formula; symmetry; functional; result
orthorhombic ZrIr₅; Cmmm, No. 65; r²SCAN; volume per atom 15.1 Å³ per atom
monoclinic K₃BiNp₂Se₆; C2/m, No. 12; r²SCAN+rVV10; total magnetic moment per atom 0.00 μB per atom
trigonal SrCrIrO₆; P312, No. 149; r²SCAN; volume per atom 13.4 Å³ per atom
tetragonal RhPdGaAl; P4mm, No. 99; r²SCAN; "unscreened Drude plasma energy 6.08 eV; smallest eigenvalue of the unscreened plasma frequency tensor 5.32 eV; energy of the lowest-lying plasmon 19.01 eV; localized surface plasmon resonance quality factor −ε1/ε2 at 633 nm 0.32; solar absorptance of an opaque sample 40 %; luminous transmittance T_lum for a 10 nm thin film 45 %"
tetragonal ordered Cu₂Cd₀.₅Zn₀.₅SnS₄; P-42m, No. 111; r²SCAN; "mh* (ab plane) 0.79 m0; effective mass of holes in the c direction 0.95 m0"
rhombohedral CrZr₆I₁₂; R-3, No. 148; r²SCAN+rVV10; "mh* (ab plane) 7.2 m0; effective mass of holes in the c direction 5.9 m0"
La4RhPt3; Pmm2; r²SCAN; "abs. cross section per particle volume (small sphere in water, 400–700 nm) 14 μm²/μm³; abs. cross section per particle volume (small sphere in water, 700–1350 nm) 7.9 μm²/μm³"
SrBi2Nb2O9; Cmc21; r²SCAN; "B/G ratio 1.32; longitudinal wave velocity 4.51 km/s; shear-wave speed cs 2.77 km/s; average speed of sound 3.05 km/s; θ_Debye 378 K; minimum phonon thermal conductivity 0.97 W/(m K)"
monoclinic BSF; P2₁/m, No. 11; r²SCAN+rVV10; "E_hull 73 meV/atom; cohesion energy 4.96 eV per atom; ρ_calc 2.30 g/cm³"
tetragonal FeRhIr₂; I4/mmm, No. 139; r²SCAN; "average Bader volume of Fe 9.3 Å^3; average Bader volume of Rh 13.6 Å^3; average Bader volume of Ir 15.9 Å^3"
HgZnS2; P3m1; r²SCAN; "B/G ratio 2.94; longitudinal wave velocity 3.96 km/s; shear-wave speed cs 1.91 km/s; average speed of sound 2.15 km/s; θ_Debye 227 K; minimum phonon thermal conductivity 0.54 W/(m K)"
monoclinic Ti₂Mn₄Al₃C₃; C2/c, No. 15; r²SCAN; "largest spin magnetic moment in an atom-centered sphere 2.28 μ_B; splitting between spin-up and spin-down bands averaged over the top 1 eV of filled states 0.058 eV; splitting between spin-up and spin-down bands averaged over the bottom 1 eV of empty states 0.069 eV; largest transport spin polarization 22 %; energy change from the most favourable altermagnetic order to the most favourable competing order 7.6 meV per magnetic atom"